DFT results

At the GGA-PBEsol level, In3Al2PSb4 (Cm, no. 8) shows an atomic volume of 30.1 Å3/atom.